Calculated properties

- short-circuited metal-insulator-metal stack (metal: Pt(111), insulator: wurtzite Al0.67Sc0.33N(0001)), thickness 8 cation planes, zigzag-ordered alloy, fcc Pt electrode strained to the film, abrupt single-domain model, top-interface electrode layer adjacent to the film made entirely of W, polarization oriented away from the top interface: LDA on r2SCAN+rVV10 geometries (remark: not checked against measurements) shift of the top interface's electron barrier from the unmodified interface's -1.05 eV